Computed values

Task: estimate the rev-vdW-DF2 result for Rh(MeCp)(chd) adsorbed on Rh(111) precovered with 1.3 (MeCp) per nm² (1.57 nm² cell, chd: 1,3-cyclohexadiene).
Answer: minimum bond length from adsorbed-species carbon to surface rhodium 2.32 angstrom, longest Rh-C bond length in the adsorbate 2.37 angstrom and d_max(C-C) within the adsorbate 1.54 angstrom